Computed values

Within DFT-r2SCAN, Mg4AuGa3 (P4/mmm) is found to have an Au 5d PDOS per atom integrated over occupied states of 9.8, a gold 5d band centre (filled states only, Fermi level at zero) of -5.16 eV, a Ga 4s PDOS per atom integrated over occupied states of 1.6, a gallium 4s band centre (filled states only, Fermi level at zero) of -6.02 eV, a Ga 4p PDOS per atom integrated over occupied states of 2.9 and a gallium 4p band centre (filled states only, Fermi level at zero) of -2.99 eV.

Ti4NiCu (P4/mmm) was studied in DFT-r2SCAN, where its shortest Ti–Ni bond length equals 2.60 Å and its shortest Ti–Cu bond length equals 2.69 Å.

In2S3 (P21/m) was studied in DFT-r2SCAN, where its In 5s PDOS per atom integrated over occupied states equals 0.9, its DOS-weighted average of E − E_VBM over occupied In 5s states equals -5.68 eV, its In 5p PDOS per atom integrated over occupied states equals 1.5, its S 3p PDOS per atom integrated over occupied states equals 4.6 and its DOS-weighted average of E − E_VBM over occupied S 3p states equals -1.97 eV.

AcAgOS (P4/nmm) was studied in DFT-HSE06, where its calculated direct gap Eg^dir equals 2.19 eV, its calculated band gap with SOC equals 2.12 eV and its calculated smallest direct gap including spin–orbit coupling (SOC) equals 2.12 eV.

Within r²SCAN shifted to the HSE06 gap, YCuSe2 (C2/m) is found to have a calculated absorption threshold measured from the band-gap energy of 0.55 eV, an energy at which direct absorption first reaches 10 per micrometre of 2.63 eV, an α_dir(589 nm) of 0.059 per μm and an ideal solar cell efficiency for a 0.5 μm thick absorber with direct absorption only of 12.7 %.

Within r²SCAN+rVV10 shifted to the HSE06 gap, C17H17BrClNO3 (P-1) is found to have an energy at which direct absorption first reaches 1 per micrometre of 3.94 eV, a calculated absorption threshold measured from the band-gap energy of 0.21 eV, an energy at which direct absorption first reaches 10 per micrometre of 4.51 eV, an α_dir(589 nm) of 0.00 per μm and an ideal solar cell efficiency for a 0.5 μm thick absorber with direct absorption only of 0.1 %.

Within r²SCAN+U, Ca2NiTaO6 (P21/m) is found to have an average Bader volume of Ca of 11.3 Å3, an average Bader volume of Ni of 7.9 Å3, an average Bader volume of Ta of 8.7 Å3 and an average Bader volume of O of 12.6 Å3.

CaBiCoO5 (P21/c) was studied in r²SCAN+U, where its formation energy per atom equals -1.61 eV per atom.

Within DFT-r2SCAN, TaMnB3 (Cmcm) is found to have a density of states at the Fermi energy including spin-orbit interaction of 0.27 per eV per atom and a cohesion energy calculated with SO coupling of 6.49 eV per atom.

Within DFT-HSE06, SrSbF7 (P-1) is found to have a calculated electronic band gap of 6.25 eV.

ZrNbW4 (F-43m) was studied in DFT-r2SCAN, where its average Bader charge of Zr equals 1.60 e, its average Bader charge of Nb equals 1.00 e and its average Bader charge of W equals -0.65 e.

Within DFT-r2SCAN, Mg4Au2Zn (R-3m) is found to have a density of states at the Fermi energy including spin-orbit interaction of 0.29 per eV per atom.

Sr2AuGa7 (P-4m2) was studied in DFT-r2SCAN, where its CIE L* equals 81, its redness (a*) equals 0.00, its b* value equals 1 and its chroma C* equals 1.

Within r²SCAN+U, Mg14CoAlO16 (Pmmm) is found to have a me* of 0.38 mₑ.

Ni5SnS2 (I4/mmm) was studied in r²SCAN+rVV10, where its shortest Ni–S bond length equals 2.19 Å and its shortest Ni–Sn bond length equals 2.57 Å.

Y4ScAg (P4/mmm) was studied in DFT-r2SCAN, where its saturation magnetisation μ_0M_s equals 0.048 T and its spin polarization ratio at the Fermi level equals -9 %.